Calculated properties

compound, space group, case, method, result
SbP5, Cm, -, r2SCAN+rVV10, square root of the per-axis mean-square displacement (MSD) of Sb at 0 K 0.045 Å; square root of the per-axis mean-square displacement (MSD) of P at 0 K 0.055 Å
Rb2OsI2Br4, Fmmm, 189Os Mössbauer spectroscopy, r2SCAN+rVV10, osmium nuclear quadrupole coupling e²Qq 23.17 mm/s; Vzz(Os) 32.5 ×10²¹ V/m²; EFG asymmetry parameter η at the Os site 0.09